r2SCAN meta-GGA gives AgAuSb2Te2 (Cm, #8) a speed of sound (shear waves, polycrystal) of 1.409 km s⁻¹ and a θD from elastic constants of 152.6 K.
r2SCAN meta-GGA gives the (010) surface of Sr2CoReO6 (P21/c) (11.0 Å film) (remark: not the ground state; doubtful) an E_surf of 1.29 J/m^2.
DFT (PBEsol) gives SrCaSi (F-43m, #216) a harmonic mean of the directional hole effective masses of 0.505 mₑ, a shear modulus (VRH average) of 20.20 GPa, a Young's modulus (Voigt–Reuss–Hill average) of 50.72 GPa, a stiffness matrix element C11 of 75.91 GPa and a stiffness matrix element C12 of 13.92 GPa.
r2SCAN meta-GGA gives a neutral fluorine-site vacancy (site 1 of 3) in CuZnF5 (C2/c, #15) (28-atom cell, from the pure elements) (remark: not the ground state) an E_form of 1.98 eV.